Calculated properties

Y2ZrRh3 (space group No. 164) was studied in r²SCAN+SOC, where its calculated energy band gap equals 0.0 eV.